Simulation summary

According to RPBE on rescaled r2SCAN geometries, an unsupported Ø 0.8 nm nanowire with [010] axial orientation, made of nickel silicide (NiSi) (Pnma) (14 atoms per repeat, as Ni7Si7, 300 K, current along the wire) (remark: not checked against measurements; partly reconstructed from the ideal cut; functionals differ widely on its moments; its moments gain little, and may vanish with more k-points) has a ballistic conductance of 4.42 G₀, a ballistic conductance per cross-sectional area of 0.666 ×10¹⁵ S/m², a ratio to the bulk's ballistic conductance per area of 1.18 and a ratio to the bulk's conductivity (at the same constant relaxation time) of 0.749.